Cs$_{2}$HgSnSe$_{2}$S$_{2}$ [C2/c, monoclinic] by r²SCAN → volume 34.6 Å³/atom